Simulation summary

PBEsol on HSE06 geometries predicts that a Ca atom occupying an Al lattice site next to a Ti atom occupying an Al lattice site in wurtzite AlN (charge +1, spin 1/2, about C1 symmetry, nucleus: Al with 4 N at 1.85 to 1.90 Å, 1.9 Å from the atom with the most spin, the higher in isotropic coupling's size of 2 such) has an e²qQ/h of ²⁷Al of 5.02 MHz and a Voronoi atomic spin population ρ of -0.002 electrons.

PBEsol on HSE06 geometries gives a Zr atom occupying an Al lattice site next to a Zr atom occupying an Al lattice site in alpha-Al2O3 (#167) (charge +1, spin 1/2, about D3 symmetry, nucleus: Al with 6 O at 1.84 to 1.97 Å, 3.27 Å from the atom with the most spin, mean of 6 alike) an e²qQ/h of ²⁷Al of 2.28 MHz and a Voronoi atomic spin population ρ of 0.000 electrons.